- cesium indium iodide CsIn4I5 (space group #87): HSE06 theoretical Eg 2.52 eV